Calculated properties

| Formula | Space group | Theory | Result | experiment |
|---|---|---|---|---|
| titanium dioxide (TiO2) | Pnma | r2SCAN | ρ 2.70 g cm⁻³; atomisation energy per atom 6.71 eV atom⁻¹ | TiO2 (phase not stated): cohesive energy 456 kcal/mol (total bonding energy per mole of formula units); TiO2 (α): density 4.14 g/cm³ |
| SrPtCd | Pnma | r2SCAN | ρ 9.01 g cm⁻³; energy above the lowest-energy combination of other phases -32 meV/atom; atomisation energy per atom 3.60 eV atom⁻¹; electronic DOS g(EF) 0.34 per eV per atom | - |